First-principles data

Q: What does HSE06+D3(BJ) give for a sheet of VSn2Se6 (C2/m) (1 layer)?
A: The total magnetic moment per atom is 0.1 μB/atom.

Task: estimate the AM05 result for VRuTe3 (R-3).
Answer: total magnetic moment per atom 0.3 μB/atom

Task: estimate the LDA result for Cr6N2AsP (No. 121).
Answer: total magnetic moment per atom 0.0 μB/atom

Q: What does r2SCAN give for the Mn-Co-Pt compound Mn6Co5Pt (No. 71)?
A: The total magnetic moment per atom is 2.1 μB/atom.